DFT results

DFT-r2SCAN gives CrZnAl2 (I4/mmm, #139) a volume of 14.6 Å³ per atom.